Simulation summary

## platinum dialuminide (Fm-3m, cubic), Bi(Pt) center, chemical potentials bounded by the elemental phases or spontaneous vacancy formation, competing compounds not considered
optB86b-vdW on r2SCAN geometries results
remark: not checked against measurements
solution energy (Pt-rich, Bi from bulk Bi): 3.20 eV
solution energy (Al-rich, Bi from bulk Bi): 0.55 eV

## amorphous GeS2, one N2 molecule, at one cell's lowest site, centred 3.79 Å from the nearest atom of the undisturbed glass, closest contact N to S 3.41 Å
r2SCAN+rVV10 results
remark: not checked against measurements; a learned potential made the glass
solution energy (from the free gas, negative if bound): -0.25 eV
zero-point correction to the solution energy: 0.02 eV

## a-Sc2O3, one Ar atom, most favorable site in one cell, center to nearest glass atom 0.81 Å before insertion, shortest contact after insertion 2.64 Å for Ar–O
PBE0-D3(BJ) on r2SCAN+rVV10 geometries results
remark: not checked against measurements; a learned potential made the glass; bonds of the glass change
solution energy (from the free gas, negative if bound): 2.15 eV

## ditungsten carbide (P-31m, trigonal), Pd(C) center, most favorable crystallographically distinct site
RPBE on r2SCAN geometries results
remark: not checked against measurements
solution energy (against bulk Pd and diamond): 4.88 eV

## AlTi2C (P63/mmc, hexagonal), Sn(Al) center
optB86b-vdW on r2SCAN geometries results
remark: not checked against measurements
solution energy (against bulk Sn and bulk Al): -0.53 eV

## Ti2CN (I41/amd, tetragonal), Sc(Ti) center, atomically ordered alloy
RPBE on r2SCAN geometries results
remark: not checked against measurements
solution energy (against bulk Sc and bulk Ti): 0.32 eV

## an extra Pb atom in hydrogenated amorphous silicon nitride (SiN:H) with 20% H, charge +2, Fermi level at mid-gap, mean over cells' lowest sites
r²SCAN results
remark: not checked against measurements; the glass is a bond-switching model; the guest binds to a flaw of the glass in some cells
solution energy (against bulk Pb): 2.46 eV
solution energy (against a free Pb atom): -0.36 eV

## RhAl (Pm-3m), Ga on Rh's site, rich limits set by the pure elements or spontaneous vacancies, ignoring other compounds
RPBE on r2SCAN geometries results
remark: not checked against measurements
solution energy (Rh-rich, Ga from bulk Ga): 2.89 eV
solution energy (Al-rich, Ga from bulk Ga): 1.31 eV